Simulation summary

At the r²SCAN level, lead-site antimony (site 3 of 3) in Pb6SeTe5 (P-3m1) (substitution level 1/18) (remark: doubtful: the moment doesn't fit the electron count, so bands are partly filled on this k-mesh) shows a total spin moment per cell of 0.592 μ_B and a largest local magnetic moment (spin contribution) of 0.087 μ_B.
According to PBE+D3(BJ), chlorine-site sulfur (2-fold site) in Cl4Hf (P-1) (substitution level 1/24) has a total spin moment per cell of 1 μ_B and a largest local magnetic moment (spin contribution) of 0.473 μ_B.